First-principles data

Q: What does ωB97M-V without VV10//ωB97X-D3(BJ) give for gaseous [NbF5]2 (name: niobium pentafluoride dimer)?
A: The μ is 0.00 D.

Q: What does PBEsol ΔSCF on r²SCAN geometries give for a substitutional lithium impurity at the gallium site in cubic gallium arsenide (charge -2, atom: As with 3 Ga at 2.40 to 2.41 Å and 1 Li at 2.42 Å, 2.4 Å from the defect) (remark: such values missed their lab check; one k-point can split like atoms by about 0.3 eV)?
A: The As 3d core-electron binding energy shift (ΔCEBE) relative to the pristine lattice is -0.99 eV.

Q: What does r²SCAN+rVV10 give for a tetragonal P4mm PbTiO$_3$(001) ferroelectric capacitor with Ag(001) electrodes under short-circuit boundary conditions (17 cation planes thick, ending in PbO, fcc Ag strained to fit the film, abrupt single-domain model, planes counted from the interface that the polarization points away from) (remark: not checked against measurements; the electrode is strained by up to 5.0%)?
A: The PDOS of cation plane 1 at the Fermi level is 0.069 per eV per cation, the PDOS of cation plane 2 at the Fermi level is 0.017 per eV per cation, the PDOS of cation plane 3 at the Fermi level is 0.0023 per eV per cation, the PDOS of cation plane 4 at the Fermi level is 0.00086 per eV per cation, the PDOS of cation plane 5 at the Fermi level is 0.00015 per eV per cation and the PDOS of cation plane 6 at the Fermi level is 6.3e-05 per eV per cation.

Q: What does LAK ΔSCF on r²SCAN geometries give for an O atom (neighbours Ga at 1.83 Å (which has 4 O), Ga at 1.84 Å (4 O), In at 2.25 Å (6 O); 2.84 Å from the defect) at interstitial H (charge -1; as H on metal; nearest metals In at 1.7 Å, Zn at 2.5 Å, Ga at 2.7 Å, Ga at 2.7 Å and Ga at 3.6 Å) in amorphous InGaZnO$_4$ quenched at 3 K/ps (remark: not checked against measurements; a learned potential made the glass; usually not the lowest form at this charge; includes a lasting rearrangement of the glass; without the cell's charged background, about 0.2 eV higher per unit of positive charge)?
A: The XPS chemical shift ΔE$_b$ of the O 1s level relative to its mean in the defect-free film is -0.62 eV.

Q: What does optB88-vdW//rev-vdW-DF2 give for molybdenum dichloride dioxide (Cc) (remark: not checked against measurements; has imaginary modes)?
A: The ΔfH at 298 K (harmonic) from Mo(s), O$_2$(g) at 1 bar and Cl$_2$(g) at 1 bar is -1.664 eV per atom.

Q: What does r²SCAN-D4//ωB97X-D3(BJ) give for electron-attachment-induced N₂ loss from gas-phase Mo(CO)₂(N₂) giving Mo(CO)₂⁻ (remark: not checked against measurements)?
A: The thermodynamic energy threshold E$_{thr}$ at 0 K is 0.12 eV.

Task: estimate the r²SCAN+rVV10 result for MoCl5 adsorbed on bare NiAl(110) slab (0.92 nm² supercell).
Answer: shortest Cl–Al distance between the molecule and the surface (Cl in the molecule, Al in the surface) 2.30 Å, shortest Mo–Ni distance between the molecule and the surface (Mo in the molecule, Ni in the surface) 2.59 Å, shortest Mo–Al distance between the molecule and the surface (Mo in the molecule, Al in the surface) 3.30 Å, maximum relative elongation of the molecule's Mo–Cl bonds on adsorption 11 % and q$_{Bader}$ of the adsorbed molecule -1.92 e

Task: estimate the a mean-field microkinetic model on optB88-vdW//rev-vdW-DF2 (worse than guessing on published processes) result for thermal ALD of RuSi on Ru/Si-terminated CsCl-type RuSi(110) from Ru(EtCp)2, then SiH3N(CH3)2 (doses: 10 Pa for 2 s then 100 Pa for 10 s, with 5 s purges) (remark: this model missed its lab check; growth from the precursor alone may be false; the model has no sink for the precursor's carbon, so any that stays limits growth; no growth of RuSi, with solid C favoured; that may be false, as this functional puts deposition too far uphill; not yet steady).
Answer: net Ru GPC at 300 °C 0.0065 atoms/nm², net Si GPC at 300 °C 0.0097 atoms/nm², net Ru GPC at 400 °C 0.012 atoms/nm² and net Si GPC at 400 °C 0.018 atoms/nm²

Task: estimate the LAK on r²SCAN geometries result for an H atom (neighbours Zn at 1.85 Å (which has 3 O), In at 1.89 Å (4 O), In at 2.21 Å (5 O); nearest O at 2.70 and 2.74 Å) at an O vacancy holding two H (charge +2; as one H on metal and a hydroxyl; the missing O was bonded to 2 In and 2 Zn; nearest metals Zn at 1.9 Å, In at 2.0 Å, In at 2.3 Å, Zn at 3.0 Å and Zn at 3.5 Å) in amorphous In-Zn mixed oxide with a molar In-to-Zn ratio of 1:2 (remark: such values missed their lab check, which had only other elements; a learned potential made the glass).
Answer: ²H QCC (C_Q) 0.041 MHz and η (EFG) 0.72

Q: What does r2SCAN give for an In atom (neighbours O at 2.00, 2.05, 2.06 and 2.07 Å; nearest metal Zn at 2.79 Å; 4.63 Å from the defect) at an O vacancy (charge +1; the missing O was bonded to 2 In and 2 Zn; nearest metals In at 2.0 Å, Zn at 2.1 Å, Zn at 2.3 Å, In at 2.8 Å and Zn at 3.2 Å) in amorphous phase of In-Ga-Zn-O with 1:3:2 cation stoichiometry (remark: not checked against measurements; a learned potential made the glass; this method's Ga and In couplings were 30 to 70% too small in two measured radicals; the isotropic part lacks core polarization; this form is never the stable one in HSE06)?
A: The a$_{iso}$(¹¹⁵In) is 46.1 MHz, the principal ¹¹⁵In hyperfine coupling constant of least magnitude is 44.6 MHz, the intermediate-magnitude principal value of the ¹¹⁵In hyperfine tensor is 44.8 MHz and the principal value of A(¹¹⁵In) with the largest magnitude is 49.1 MHz.

Q: What does optB88-vdW//r²SCAN+rVV10 give for the reaction HfCl4 → HfCl3* + Cl* at a full inhibitor layer of CF3COOH (bound by CF3COOH → C2O2F3* + ½ H2; 6.1 per nm²), less one molecule per cell, on bare Cu(111) (1.48 nm² cell) (remark: not checked against measurements; the inhibitors move aside, over an unknown barrier)?
A: The energy of the adsorbed products relative to the separated reactants is -1.20 eV.

Task: estimate the rev-vdW-DF2//r²SCAN+rVV10 result for the removal of one surface atom as AuBr2(g) on Br/Au(100) with 11.9 Br atoms nm⁻² adsorbed on the originally clean surface (1.34 nm² surface cell) (remark: not checked against measurements; a rebuilt layer, which a real surface needn't reach; an upper bound).
Answer: energy required for removal at the least strongly held site found, any ligands being taken from the surface 1.96 eV